DFT results

Crystal & Functional & Remark & Result \\
\hline
a-Hf₀.₉Al₀.₁O₀.₈₈N₀.₇₂ & r²SCAN+rVV10 & a learned potential made the glass; this method failed its lab check; its conductivities tend to be low & κAF at 100 K 0.395 W/mK; κAF at 150 K 0.534 W/mK; κAF at 200 K 0.644 W/mK; κAF at 250 K 0.727 W/mK; κAF at 400 K 0.866 W/mK; κAF at 500 K 0.911 W/mK \\
a-Hf₀.₇₉Si₀.₂₁O₁.₈N₀.₁₄ & r²SCAN+rVV10 & a learned potential made the glass; this method failed its lab check; its conductivities tend to be low & κAF at 100 K 0.369 W/mK; κAF at 150 K 0.504 W/mK; κAF at 200 K 0.608 W/mK; κAF at 250 K 0.686 W/mK; κAF at 400 K 0.818 W/mK; κAF at 500 K 0.861 W/mK \\
a-Al₂O₃–ZrO₂–SiO₂ (61.3 mol% Al₂O₃, 29 mol% ZrO₂, 9.7 mol% SiO₂) & r²SCAN+rVV10 & a learned potential made the glass; this method failed its lab check; its conductivities tend to be low & κAF at 600 K 1.54 W/mK \\
a-Ge₈Si₁₂Te₈₀ (at.%) & r²SCAN+rVV10 & a learned potential made the glass; this method failed its lab check; its conductivities tend to be low & κAF at 600 K 0.119 W/mK \\
amorphous Ge25S67Se8 & r²SCAN+rVV10 & a learned potential made the glass; this method failed its lab check; its conductivities tend to be low & κAF at 100 K 0.136 W/mK; κAF at 150 K 0.151 W/mK; κAF at 200 K 0.159 W/mK; κAF at 250 K 0.163 W/mK; κAF at 400 K 0.169 W/mK; κAF at 500 K 0.171 W/mK \\
amorphous Ge24Sb19Se44S13 & r²SCAN+rVV10 & a learned potential made the glass; this method failed its lab check; its conductivities tend to be low & κAF at 100 K 0.140 W/mK; κAF at 150 K 0.149 W/mK; κAF at 200 K 0.153 W/mK; κAF at 250 K 0.155 W/mK; κAF at 400 K 0.158 W/mK; κAF at 500 K 0.158 W/mK \\
a-Ge₁₇Sb₃₄Se₄₉ (at.%) & r²SCAN+rVV10 & a learned potential made the glass; this method failed its lab check; its conductivities tend to be low & κAF at 600 K 0.162 W/mK \\
a-Hf₀.₇₇Al₀.₁₅Zr₀.₀₈O₁.₃₅N₀.₃₈ & r²SCAN+rVV10 & a learned potential made the glass; this method failed its lab check; its conductivities tend to be low & κAF at 600 K 0.988 W/mK \\